Computed values

| formula | symmetry | theory | result |
|---|---|---|---|
| PbO | P2₁2₁2₁ | DFT-r2SCAN | nearest neighbours (Pb–O) 2.22 Å |
| Ni3Pt | Pmmn | DFT-r2SCAN | bulk modulus 215 GPa |
| Ca₂Au₂In | Immm | DFT-r2SCAN | formation energy -0.77 eV per atom |
| MnNi₅ | Amm2 | DFT-r2SCAN | nearest neighbours (Ni–Ni) 2.44 Å; nearest neighbours (Mn–Ni) 2.50 Å |
| Ga₂VI₈ | C2/m | r2SCAN+U+rVV10 | magnetic moment 0.00 μB per atom |
| Cu₂Ti₃Nb(PO₄)₆ | R3 | r2SCAN+U | electron mass (along c) 13 m_e |
| Rb₂TlCuF₆ | Fm-3m | DFT-HSE06 | calculated band gap 0.77 eV |
| Ba₂Ni₃As₄ | Fmmm | DFT-r2SCAN | states at the Fermi level 0.50 per eV per atom |